| Compound | Symmetry | Case | Method | Remark | Highest zone-center phonon [cm⁻¹] |
|---|---|---|---|---|---|
| Cs2LiGaH4F2 | #12 | [001] axis strained uniaxially by +2% | DFT (PBEsol) | without LO-TO splitting | 1485 |